Compound & System & Method & Remark & Projectile depth in the 1.2 fs snapshot [Å] & Projectile depth in the 7.1 fs snapshot [Å] & Projectile depth in the 13 fs snapshot [Å] & Projectile depth in the 20.4 fs snapshot [Å] & Projectile depth in the 29.6 fs snapshot [Å] & Projectile depth in the 41.1 fs snapshot [Å] \\
\hline
surface obtained by adding 8.5 F atoms per nm² to pristine Si(100) with tilted dimers in p(2×2) order & one impact of a neutral 25 eV Ar atom, θ = 0° from the surface normal, impact parameter b = 0.78 Å (F, height 1.4 Å) and 0.24 Å (Si, depth 0.1 Å), T_slab = 0 K, depth = 0 at the topmost host atom, negative above & r2SCAN molecular dynamics & one trajectory, not a mean & -4.58 & -3.93 & -3.28 & -2.57 & -1.97 & -1.42 \\